When tetragonal FeCr3N2 in P4/nmm, no. 129 is calculated with r2SCAN, the E_form is -0.51 eV atom⁻¹.
We ran r2SCAN on orthorhombic HfTaN3 in Ibca, no. 73 and found that its E_form is -1.58 eV atom⁻¹.
We ran r2SCAN on cubic UTi7N8 in Fm-3m, no. 225 and found that its E_form is -1.82 eV atom⁻¹.
We ran r2SCAN+U on Ni3Co2O6 in C2/m and found that its E_form is -1.16 eV atom⁻¹.
When trigonal LaZr2N3 in P-3m1, no. 164 is calculated with r2SCAN, the E_form is -1.83 eV atom⁻¹.
When hexagonal Ti4Mn3Fe3Ni2 in P-6m2, no. 187 is calculated with r2SCAN, the E_form is -0.20 eV atom⁻¹.
When rhombohedral Ag3CrF6 in R-3, no. 148 is calculated with r2SCAN, the E_form is -1.97 eV atom⁻¹.
When monoclinic Te2S in C2, no. 5 is calculated with r2SCAN+rVV10, the E_form is 0.02 eV atom⁻¹.
We ran r2SCAN on Cr2Ta2S7 in P3 and found that its E_form is -1.06 eV atom⁻¹.
We ran r2SCAN on monoclinic NiPd3Cu2In2 in C2/m, no. 12 and found that its E_form is -0.29 eV atom⁻¹.
When tetragonal SrCa2Ru4Si4 in I4mm, no. 107 is calculated with r2SCAN, the E_form is -0.72 eV atom⁻¹.
When Ni3Cd2Sn in Cm is calculated with r2SCAN, the E_form is -0.04 eV atom⁻¹.